DFT results

| crystal | case | functional | remark | As 3d5/2 binding energy shift relative to the substrate peak [eV] |
|---|---|---|---|---|
| pristine GaAs(110) | surface As atom (bonded to 3 Ga, and to Ta of the adsorbate; 0.1 Å below the adsorbate-free surface's top heavy atom) beside intact adsorbed Ta(NMe2)5, at a coverage of 0.74/nm² | PBEsol ΔSCF on r2SCAN+rVV10 geometries | its lab check passed, but had no case like this | -0.28 |